[r2SCAN+rVV10] monoclinic (P21/c) Hf0.5Zr0.5O2 with Sc on 6.25% of the cation sites and H on 3.12% of the anion sites, stress-free, one quasi-random Hf15Zr15Sc2O62H2 cell: average Born effective charge of Sc = 3.90 e, average Born effective charge of Hf = 5.15 e, average Born effective charge of Zr = 5.22 e, average Born effective charge of O = -2.60 e, average Born effective charge of H = -0.91 e